First-principles data

SnMoS4 in Cm, on the lattice of SnMoSe4 | vdW-DF-cx | calculated band gap: 0.00 eV
CH4 in I-43m | rVV10 (remark: without LO-TO splitting) | top zone-centre optical mode: 3064 cm-1
Cr-Pt-Cd compound CrPt$_2$Cd in P4/mmm, ε_[110] = -1.2%, uniaxial | r2SCAN | unit cell dimension a: 2.836 Å | c: 7.773 Å | volumetric mass density: 14.73 g/cm^3 | mean nearest-neighbour distance: 2.709 Å | smallest first-neighbour distance of platinum: 2.666 Å | d$_{max}$ from Pt to its first coordination shell: 2.922 Å
Ti$_3$AlN (titanium aluminum nitride) in Pm$\bar{3}$m, ε_[001] = +1.2%, uniaxial | r2SCAN-L | volume per atom: 13.9 Å^3/atom
B4 Ga1 P5 in R3m | PBEsol | volume per atom: 13.0 Å^3/atom
As1 K2 P1 Pb2 in R3m | HSE06 | volume per atom: 32.7 Å^3/atom
Be-Zr-Ir-Al compound BeZrIrAl in F$\bar{4}$3m | r2SCAN | unit cell dimension a: 6.203 Å | volumetric mass density: 8.891 g/cm^3 | mean nearest-neighbour distance: 2.686 Å
PbRhF6 in R-3m | SevenNet-0 (machine-learned potential) | volume per atom: 13.9 Å^3/atom
Si3Cr2C2N3 in R3m, at 16 GPa | PET-OMat-S (machine-learned potential) | volume per atom: 7.8 Å^3/atom
Ni-Ru-Cu compound NiRuCu$_3$ in Imm2, shear strain of +3.38% between the [010] and [100] directions | HISS | near-Fermi-level density of states (DOS, window half-width ≈ 0.2 eV): 0.454 states/eV per atom | ΔE vs. the undeformed cell: 4.590 meV per atom | shear component of the stress tensor: 3.764 GPa
FeNiF$_6$ (iron nickel fluoride) in R$\bar{3}$, at the lattice parameters of FePdF$_6$ | LDA (remark: doubtful: the cells may be in different spin or electronic states, so their differences needn't come from the stated change) | total magnetic moment per atom: 0.71 Bohr magnetons per atom
Mg-Zr-Zn compound MgZrZn in P4/nmm | r2SCAN (remark: doubtful) | Voigt–Reuss–Hill shear modulus: 45.67 GPa | Poisson's ratio (Voigt–Reuss–Hill average): 0.233 | polycrystalline longitudinal sound velocity: 5.053 km s⁻¹ | polycrystalline shear wave velocity: 2.983 km s⁻¹ | Θ$_D$ (elastic): 365.5 K
CaSc$_2$O$_4$ (calcium scandium oxide) in Pnma, at a pressure of 10 GPa | ωB97X | calculated band gap: 10.49 eV
V-Cr-Rh compound V$_2$CrRh$_9$ in P4/mmm, at the lattice parameters of V$_2$CrCo$_9$ | PBEsol | polycrystalline shear wave velocity: 5.002 km s⁻¹ | Θ$_D$ (elastic): 764.6 K
F5 O2 Pd1 in P1, ε_[001] = -2.4%, uniaxial | rev-vdW-DF2 | volume per atom: 12.6 Å^3/atom
In1 Sb1 Te2 in C2/m | PET-MAD-S 1.6 (machine-learned potential) | volume per atom: 37.4 Å^3/atom
CoAlCl$_6$ (cobalt aluminum chloride) in C2/m | SCAN+rVV10 (remark: doubtful: it includes the strain energy of another functional's geometry) | ΔH$_f$: -1.43 eV/atom
PdSn$_3$P$_4$ (palladium tin phosphide) in Pc | vdW-DF2 | calculated band gap: 0.00 eV
Fr$_4$NaAg$_3$S$_4$ (francium sodium silver sulfide) in C2/m, at a pressure of 1 GPa | HSEsol | calculated band gap: 2.53 eV
pyrochlore Lu$_2$V$_2$O$_7$ in Fd$\bar{3}$m | r2SCAN | volumetric mass density: 7.675 g/cm^3 | mean nearest-neighbour distance: 1.991 Å | unit cell dimension a: 9.919 Å | ⟨d$_{NN}$⟩ (V site, 6-fold coordination): 1.932 Å [measured: a = 9.923 Å (cubic)]
Sr-Ag-Al compound SrAg$_2$Al$_3$ in P6/mmm | HSE06 (remark: doubtful: it includes the strain energy of another functional's geometry) | ΔH$_f$: -0.29 eV/atom
CsLaS$_2$ (cesium lanthanum sulfide) in R$\bar{3}$m, ε$_{biax}$ = +0.8% in the (11$\bar{2}$0) plane | PBEsol | ΔE vs. the undeformed cell: 0.924 meV per atom | mean in-plane stress (negative in compression): 0.625 GPa
Ru-Cu-Al compound RuCuAl$_3$ in I4mm, shear strain of +2.25% between the [110] and [001] directions | SevenNet-0 (machine-learned potential) | ΔE vs. the undeformed cell: 0.813 meV per atom | shear component of the stress tensor: 0.826 GPa
TaCrSi3C5 in P3m1 | PBEsol | total magnetic moment per atom: 0.15 Bohr magnetons per atom